Compound & Space group & expt. & Theory & Remark & Bulk modulus B [GPa] \\
\hline
hexagonal GeSSe & P6$_{3}$mc, hexagonal & - & PET-OMat-S+D3(BJ) (machine-learned potential) & - & 38 \\
orthorhombic ordered AlP$_{0.75}$As$_{0.25}$ & Pmm2, orthorhombic & - & GFN1-xTB (tight binding) & - & 70 \\
hexagonal CsBa$_{2}$PI$_{2}$ & P-6m2, hexagonal & - & DFT (LDA) & - & 26 \\
A15 Ta$_{3}$Ge & - & - & DFT-r2SCAN & - & 201 \\
PtCu3Sn4 & P2/m & - & PET-OMat-S (machine-learned potential) & - & 85 \\
cubic Cr$_{3}$ZnN & Pm-3m, cubic & - & PET-OMat-S (machine-learned potential) & - & 153 \\
antifluorite magnesium silicide & - & bulk modulus 55 GPa (Voigt average from measured stiffnesses) & PBE+D3 & - & 57 \\
monoclinic Au$_{3}$Fe & C2/m, monoclinic & - & SevenNet-0 (machine-learned potential) & doubtful: it relaxed to a cell whose proportions differ from the given one's by over 8% & 112 \\